Simulation summary

[r²SCAN] Pd2Pt7AuAg (Cm), -0.5% biaxial strain in the (010) plane: density of states within about 0.4 eV of the Fermi level = 1.233 states/eV per atom, energy relative to the unstrained cell = 0.287 meV/atom, mean in-plane stress, positive in tension = -0.662 GPa
[LDA] CaSn2Zn3O6 (P4mm): density of states within about 0.4 eV of the Fermi level = 0.029 states/eV per atom